LaCo₂Si₂ (space group P2₁/c, monoclinic), (100) surface plane, treated as non-magnetic | r²SCAN | WF 4.52 eV
VW₂B₄ (space group Immm, orthorhombic), (015) surface plane | r²SCAN | WF 4.73 eV
DyRh₂B₂ (space group I4/mmm, tetragonal), (001) surface plane, same orientation, cut at a different position | r²SCAN | WF 1.66 eV
PtIn (space group Pm-3m), (211) surface | r²SCAN | WF 4.47 eV
V2MoRu (space group Fm-3m), (211) surface | r²SCAN+rVV10 | WF 4.12 eV
IrPt3Si2 (space group I-42d), (001) surface | r²SCAN | WF 5.15 eV
AgHfTi₂Se₆ (space group P3̄1m, trigonal), (101̄2) surface plane | r²SCAN | WF 5.12 eV
CsC₉ (space group C2/m, monoclinic), (010) surface plane | r²SCAN | WF 1.97 eV
CsCl-type PdIn, (110) surface plane | LDA | WF 4.81 eV
PtGeAs (space group P213), (110) surface | r²SCAN | WF 4.86 eV
LiNiIn₂ (space group Fm3̄m, cubic), (110) surface plane, treated as non-magnetic | r²SCAN+rVV10 | WF 3.75 eV
VW (space group Pm3̄m, cubic), (210) surface plane | r²SCAN | WF 4.23 eV
MgB (space group R3̄m, rhombohedral), (101̄0) surface plane | r²SCAN | WF 3.68 eV
ZnHf₆N₃ (space group P2₁/m, monoclinic), (100) surface plane | r²SCAN | WF 3.82 eV
ScReC₂ (space group P6₃/mmc, hexagonal), (101̄2) surface plane | r²SCAN | WF 4.56 eV
Mg₂Sn₅Te₈ (space group P3̄m1, trigonal), (0001) surface plane | GGA-PBEsol | WF 5.95 eV
Pr5Si4 (space group P6/mmm), (21-31) surface | r²SCAN | WF 3.21 eV
Fe4AlSi3 (space group P4/mmm), (113) surface, no spin | r²SCAN | WF 4.56 eV
FeNiSi₄ (space group P4/mmm, tetragonal), (112) surface plane, treated as non-magnetic | r²SCAN | WF 4.83 eV
SrIr₂As₂ (space group I4/mmm, tetragonal), (105) surface plane | r²SCAN+rVV10 | WF 3.35 eV
Hf2Zr2Hg2C3 (space group P-3m1), (0001) surface | r²SCAN | WF 4.23 eV
BaSn₂Bi (space group P4/mmm, tetragonal), (111) surface plane | r²SCAN+rVV10 | WF 3.46 eV
rock-salt TaC, (100) surface plane | r²SCAN | WF 3.60 eV [measured: TaC (Fm-3m): work function 3.93 eV (298 K)]
SrNb₂Se₄ (space group P2₁/m, monoclinic), (111̄) surface plane | r²SCAN+rVV10 | WF 4.01 eV
FeIr₂Be (space group Fm3̄m, cubic), (211) surface plane | r²SCAN | WF 4.79 eV
BaZr₂Ir₄Al₂ (space group P4/nmm, tetragonal), (001) surface plane | r²SCAN | WF 1.97 eV
Ga₅As₄ (space group I4̄m2, tetragonal), (100) surface plane | r²SCAN+rVV10 | WF 4.77 eV
GaZrCl (space group P4/nmm, tetragonal), (001) surface plane | r²SCAN | WF 3.03 eV
TaIr₂ (space group Pnma, orthorhombic), (210) surface plane | LDA | WF 5.31 eV
HfCu₃ (space group P6₃/mmc, hexagonal), (202̄1) surface plane | r²SCAN | WF 4.11 eV
CoGa2Al (space group Cmcm), (112) surface | r²SCAN | WF 4.29 eV
TlMo2O5 (space group C2/m), (100) surface | r²SCAN | WF 2.94 eV